- ZrNb2C2 (Immm, orthorhombic), (0 0 1) surface: r2SCAN meta-GGA work function 2.56 eV